| Compound | Symmetry | Functional | Remark | Current spin polarization along the optimal direction [%] | Maximum altermagnetic spin splitting [eV] | Mean altermagnetic band splitting [eV] |
|---|---|---|---|---|---|---|
| Y2Mn2O3S2 | I-4m2, No. 119 | r2SCAN | not an altermagnet | 0.00 | 0.00 | 0.000 |